amorphous SiO2 with a surface OH density of 4.1 nm⁻², band of the bend of OH bonded to Si (mixed with the motion of the slab's own bonds; Si-O stretch of OH bonded to Si; the 3rd highest in wavenumber of 4 such; one mode per cell) at the reacting site before the step O-H* + SiMe3(NMe2) → O-SiMe2(NMe2)* + CH4, 1.5 nm² cell by DFT (PBEsol) (remark: such values missed their lab check in r2SCAN+rVV10; one small patch, and a learned potential made the glass; less sure, as it couples to atoms that were held) => harmonic vibrational frequency 853 cm^-1
amorphous InGaZnO4 of low density (4.75 g/cm³), In atom (neighbours O at 2.02, 2.15, 2.17, 2.22 and 2.45 Å; H at 2.08 Å; nearest metal Ga at 2.97 Å; 2.08 Å from the defect) at interstitial H (charge 0; as H on metal; nearest metals Zn at 1.6 Å, In at 2.1 Å, Zn at 3.2 Å, In at 3.5 Å and Ga at 3.6 Å) by DFT (r2SCAN) (remark: a learned potential made the glass; the structure isn't a minimum in HSE06; this method's Ga and In couplings were 30 to 70% too small in two measured radicals; the isotropic part lacks core polarization; this form is never the stable one in HSE06) => ¹¹⁵In hyperfine tensor average (Axx + Ayy + Azz)/3 -244 MHz, smallest-magnitude eigenvalue of the In-115 hyperfine matrix -223 MHz, principal value of A(¹¹⁵In) with the second-largest magnitude -249 MHz, ¹¹⁵In hyperfine coupling tensor principal component (largest in magnitude) -260 MHz
gaseous NbI, name: niobium monoiodide by r2SCAN-D4//ωB97X-D3(BJ) (remark: not checked against measurements; a ground state's spin is unsure; probably a little low, as the bonds to iodine come out too short) => anion VDE 1.43 eV
O vacancy with added NH near the a-Al2O3/a-InGaZnO4 interface, 1.5 Å into the amorphous InGaZnO4 from interface 1 by hybrid DFT (HSE06) (remark: one site in one model; a nearby site is lower; a lower state of another sort isn't counted; a lower structure may be missing; the passivant doesn't stay bonded at the defect; includes a wider rearrangement of the stack; not checked against measurements) => energy released on binding a free NH radical with the Fermi level at the top of the amorphous InGaZnO4 valence band 5.67 eV